With MS0, we obtain for YAlCO in R$\bar{3}$m a reciprocal of the direction-averaged inverse hole effective mass of 0.414 mₑ.

With r2SCAN meta-GGA, we obtain for Be$_{3}$Zn$_{4}$S$_{5}$Se$_{2}$ in R3m a reciprocal of the direction-averaged inverse hole effective mass of 0.515 mₑ.

Calculations on C18H10Cl2 in P-1 (at 2 GPa) with rVV10 (remark: doubtful: two programs disagree under rVV10) yield a reciprocal of the direction-averaged inverse hole effective mass of 2.375 mₑ.

Calculations on chalcopyrite magnesium silicon nitride in I$\bar{4}$2d ((001) biaxial strain, ε$_{∥}$ = +2.4%, ε$_{⊥}$ = 0) with LAK yield a reciprocal of the direction-averaged inverse hole effective mass of 1.543 mₑ, a ΔE vs. the undeformed cell of 15.48 meV per atom and a mean in-plane stress (negative in compression) of 9.353 GPa.

With r2SCAN meta-GGA, we obtain for MgZn$_{2}$Cl$_{6}$ (magnesium zinc chloride) in C2/m (remark: doubtful) a reciprocal of the direction-averaged inverse hole effective mass of 1.518 mₑ.

Calculations on C7H4I2Se in P21/m (on the lattice of C7H4Br2Se) with PBEsol+D3(BJ) (remark: doubtful) yield a reciprocal of the direction-averaged inverse hole effective mass of 1.175 mₑ.

With HSE06+D3(BJ), we obtain for AgSbS$_{16}$F$_{6}$ in C2/c (remark: doubtful) a reciprocal of the direction-averaged inverse hole effective mass of 2.850 mₑ.

Calculations on γ-tellurium dioxide in P2$_{1}$2$_{1}$2$_{1}$ ([010]–[100] shear strain: +6.75%) with GLLB-SC yield a reciprocal of the direction-averaged inverse hole effective mass of 3.551 mₑ.

With r2SCAN meta-GGA, we obtain for Al3GaP4S12Se4 in P1 (-0.5% biaxial strain in the (001) plane) a reciprocal of the direction-averaged inverse hole effective mass of 0.941 mₑ, a ΔE vs. the undeformed cell of 0.249 meV per atom and a mean in-plane stress (negative in compression) of -0.278 GPa.

With TM, we obtain for Sr$_{3}$SiSe in Imma a reciprocal of the direction-averaged inverse hole effective mass of 0.913 mₑ.

With BEEF-vdW, we obtain for Cd$_{2}$ZnC$_{10}$N$_{4}$O$_{8}$H$_{14}$Cl$_{4}$ in P$\bar{1}$ (remark: doubtful) a reciprocal of the direction-averaged inverse hole effective mass of 4.615 mₑ.

With r2SCAN meta-GGA, we obtain for GaScO$_{3}$ (gallium scandium oxide) in R3m a reciprocal of the direction-averaged inverse hole effective mass of 0.744 mₑ.

With r2SCAN meta-GGA, we obtain for Pb$_{4}$MgSe$_{3}$Te$_{2}$ in R$\bar{3}$m a reciprocal of the direction-averaged inverse hole effective mass of 0.168 mₑ.

With rVV10, we obtain for C$_{4}$H$_{8}$N$_{3}$O$_{4}$As in P1 (at 1 GPa) (remark: doubtful) a reciprocal of the direction-averaged inverse hole effective mass of 4.420 mₑ.

With GGA-PBEsol, we obtain for Li$_{4}$Ba$_{2}$SrCaP$_{4}$ in C2/m (+1.5% strain along [100], no Poisson relaxation) a reciprocal of the direction-averaged inverse hole effective mass of 0.224 mₑ, a ΔE vs. the undeformed cell of 1.038 meV per atom and a uniaxial stress (tension positive) of 1.045 GPa.

With HLE17, we obtain for C2H6Hg in P21/c (at 1.5 GPa) a reciprocal of the direction-averaged inverse hole effective mass of 2.119 mₑ.